Calculated properties

r2SCAN run on monoclinic hafnium oxide (P2_1/c, #14), point defect W_i, total magnetic moment 0 μB for q = +2 and 1 μB for q = +1 (remark: this method missed its lab check) finished: E(2+/1+) - E_VBM = 3.09 eV, E_CBM - E(2+/1+) = 1.50 eV
DD-r²SCAN run on low quartz (silica), S_O–Hf_Si center, most stable geometry for each charge state (remark: not checked against measurements) finished: E(1+/0) - E_VBM = 3.94 eV, pressure coefficient of the (+1/0) charge transition level with respect to the valence band edge = 101 meV/GPa, pressure coefficient of the energy separation from the (+1/0) level up to the CBM = 28 meV/GPa
PBEsol on r²SCAN geometries run on Mn-atom interstitial in amorphous SiCN:H film material with hydrogen concentration of 39 at.%, ground-state site in each structural model, averaged over models (remark: not checked against measurements; the glass is a bond-switching model) finished: E(2+/1+) - E_VBM = 0.95 eV, E(1+/0) - E_VBM = 1.07 eV
HSE06 run on 4H-silicon carbide, Mg_Si–As_Si center, most stable geometry for each charge state (remark: not checked against measurements) finished: E(0/1-) - E_VBM = 0.86 eV, pressure coefficient of the (0/-1) charge transition level with respect to the valence band edge = 1 meV/GPa, pressure coefficient of the energy separation from the (0/-1) level up to the CBM = 1 meV/GPa
HSE06 run on sapphire (alumina), V_O–C_Al center, total magnetic moment 0 μB for q = +1 and 1 μB for q = 0, metastable configuration at q = +1 (remark: it has rearranged away from the named sites; one charge is never the lowest (negative U)) finished: E(1+/0) - E_VBM = 3.98 eV, E_CBM - E(1+/0) = 4.14 eV
HSE06 run on 3R-molybdenum disulfide, point defect Sc_Mo (remark: less sure for a partly filled d or f shell; not checked against measurements) finished: E(1-/2-) - E_VBM = 0.70 eV, E_CBM - E(1-/2-) = 0.60 eV
HSE06 run on zinc-blende GaAs (F-43m), Zn on Ga's site next to a vacancy of Ga, net spin 1 μB at charge -1 and 0 μB at charge -2 (remark: the same atoms are lower as another defect; the spin is unsure; the pair isn't bound at some charges) finished: E(1-/2-) - E_VBM = 0.51 eV, E_CBM - E(1-/2-) = 0.84 eV
G0W0 from r²SCAN + r²SCAN relaxation energies run on InAl3P4 (P-43m), Ta on In's site, an ordered alloy (remark: spin-orbit coupling matters here, and is left out; less sure for a partly filled d or f shell; the host's gap may be too narrow; not converged with the cell's size; not checked against measurements) finished: E(2+/1+) - E_VBM = 0.90 eV